Calculated properties

At the rev-vdW-DF2 level, the reaction Al(CH3CH(CH2)CH3)Cl2* → AlCl2* + CH3CH(CH2)CH3* on Al-terminated Al3Ta(110) (remark: this method missed its lab check; the top lies below the separated reactants or products) shows an E_TS − E_IS, with the adsorbed reactant as initial state of 0.56 eV and a transition-state level on the energy profile, with the gas-phase reactant as zero of -1.61 eV. At the DFT (r2SCAN) level, an In atom (neighbours O at 2.09, 2.09, 2.13, 2.13 and 2.38 Å; nearest metal Ga at 3.03 Å; 2.26 Å from the defect) at an O vacancy (charge +1; the missing O was bonded to 3 In and 1 Ga; nearest metals In at 1.9 Å, In at 2.3 Å, In at 2.5 Å, Ga at 2.8 Å and In at 3.8 Å) in amorphous oxide with a metal composition of In:Ga:Zn = 3:2:1 (remark: a learned potential made the glass; it may ionize in a larger cell; this form is never the stable one in HSE06) shows a local s spin magnetization inside the PAW sphere of 0.019 electrons, a n_p↑ − n_p↓ within the atomic PAW sphere of 0.010 electrons and a d component of the site-projected spin magnetisation (PAW sphere) of 0.006 electrons. According to DFT (PBEsol), the band of the twist of BH2 bonded to two Ge (one mode per cell) at the reacting site after the step BH3(g) → BH2* + H* (at the two atoms of one dimer (bare Ge and bare Ge)) on clean Si(001)-(2×1) surface (2.4 nm² surface cell) (remark: not checked against measurements; the product may have lower forms) has a surface-normal component of the infrared intensity per cell of 0.0 km/mol. According to DFT (PBEsol), vacancy-mediated silver diffusion on the niobium sublattice in Nb (Im-3m) (path: the lowest for long-range travel) (remark: a rival form or path lies close; this method missed its lab check) has a migration volume (positive if pressure raises the barrier) of 1.0 Å³. According to DFT (r2SCAN), an O vacancy with one H inside, in amorphous InGaO (cation ratio In:Ga = 1:1) (remark: a learned potential made the glass; not checked against measurements; the RPA puts such levels lower in energy; some of its traps are shallow in r2SCAN, and may ionise in a larger cell) has a standard deviation of the (+1/-1) charge transition level over sites of 0.31 eV and a standard deviation among sites of the charge-state transition level (+1/-1), after any energetically downhill hop in either charge state of 0.27 eV. According to r2SCAN ΔSCF on r2SCAN+rVV10 geometries, an O atom (in ClMoO2; bonded to Mo, and to In of the surface; one of 2 alike) of reacted MoO2Cl2 (split into ClMoO2 (on In and O) and Cl (on In)) on clean bixbyite In2O3(111) surface (areal coverage of 0.56 per square nanometer) (remark: not checked against measurements; other products may be lower) has an O 1s binding energy minus that of O bonded to Mo in gaseous MoO2Cl2 of -1.92 eV, an initial-state component of the O 1s binding energy shift with respect to O bound to Mo in gaseous MoO2Cl2 of -0.55 eV and a final-state effect on the O 1s core-electron binding energy shift from O bonded to Mo in gaseous MoO2Cl2 of -1.37 eV. According to r2SCAN on HSE06 geometries, the (As_Si–N_O) defect complex in quartz (SiO2) (P3221) (charge -1, spin 1/2, about C1 symmetry, nucleus: Si with 4 O at 1.61 to 1.62 Å, 3.14 Å from the atom with the most spin) (remark: this charge is never the stable one; the isotropic part lacks core polarization) has a ²⁹Si a_iso of -25.9 MHz and an axial component b of the ²⁹Si hyperfine tensor (A∥ = a + 2b) of -1.36 MHz. According to hybrid DFT (HSE06), C_Si in β-Si3N4 (charge -1, spin 1/2, about C1 symmetry, nucleus: Si with 4 N at 1.72 to 1.79 Å, 3.0 Å from the atom with the most spin) (remark: this charge is never the stable one; the isotropic part lacks core polarization) has a ²⁹Si A-tensor principal component of least magnitude of -61.3 MHz, a ²⁹Si hyperfine parameter A_2 (principal values ordered by magnitude) of -61.6 MHz and a largest-magnitude principal value of the ²⁹Si hyperfine tensor of -73.3 MHz. According to r2SCAN+rVV10, the reaction Al-O + H2O → Al-OH + H-O of one molecule with one Al-O bond in a-Al2SiO5 (3 typical bonds, averaged) (remark: this method missed its lab check on reaction energies; a learned potential made the glass; the search is unsure in glasses with a metal; at some sites the attacked bond doesn't fully break) has an overall reaction energy from the free gas molecule and guest-free glass to the product (negative if downhill) of 0.44 eV. According to PBE0-D3(BJ)//ωB97X-D3(BJ), the gas-phase dissociative electron attachment e⁻ + NbCl5(NH3) → NbCl4(NH3)⁻ + Cl (remark: not checked against measurements) has a reaction threshold energy from thermochemistry at 0 K of 0.72 eV. According to RPBE//r2SCAN+rVV10, an inhibitor layer of aniline (bound by aniline → aniline*) on clean (111) surface of iridium (surface cell area 1.59 nm²) (remark: r2SCAN+rVV10 missed its lab check on layers' densities and losses; one more molecule would fit) has a saturation coverage, until sites run out or further molecules gain over 1.1 eV less than the first of 1.3 molecules per nm². At the r2SCAN + harmonic transition-state theory level, hydrogen interstitial migration in TiAl3 (I4/mmm) (tunneling neglected, along the fastest diffusion direction, which lies in the (001) plane) (remark: not checked against measurements) shows a base-10 logarithm of the diffusivity D (m²/s) at 100 °C of -12.2, a base-10 logarithm of the diffusivity D (m²/s) at 400 °C of -9.4, a base-10 logarithm of the diffusivity D (m²/s) at 800 °C of -8.3, an Arrhenius activation energy E_a of diffusion at 400 °C of 0.44 eV and a log₁₀ of the diffusivity prefactor in m²/s at 400 °C of -6.1. According to ωB97M-V/C-PCM//B3LYP-D4, the aqueous-phase reaction of HF plus HCl with the low-k SiCOH model cluster Si(CH3)(OH)2–OSiH3 that breaks the Si–O bond (reactants plus 3 explicit H2O, preformed etchant complex conc. 1 M, associative mechanism) (remark: this method missed its lab check; the change with temperature is unreliable) has a log10 of the Eyring rate constant per bond (s⁻¹) at 80 °C and 1 M preassociated etchant of 2.5. At the r2SCAN on PBEsol geometries level, randomly placed interstitial H atoms in CuAl2 (I4/mcm) (2.9 per 100 lattice sites) shows a g(E_F), electronic density of states per atom at the Fermi level of 0.30 states/(eV atom). According to scalar-relativistic r2SCAN, an isolated neutral Ge–Cs atom pair (lowest unrestricted SCF solution located) has a mean-square total spin ⟨S²⟩ at a distance of 2.2 Å of 0.76, a mean-square total spin ⟨S²⟩ at a distance of 2.4 Å of 0.76, a mean-square total spin ⟨S²⟩ at a distance of 2.6 Å of 3.75 and a mean-square total spin ⟨S²⟩ at a distance of 2.8 Å of 3.75. At the B2GP-PLYP-D3(BJ)//ωB97X-D3(BJ) level, gaseous Mg(NH2)(NEt2) (name: amido(diethylamido)magnesium) (remark: not checked against measurements) shows a vertical IE of 7.34 eV, an adiabatic IE of 7.07 eV, an adiabatic electron affinity (AEA) of 0.14 eV and an anion vertical electron detachment energy (VEDE) of 0.86 eV.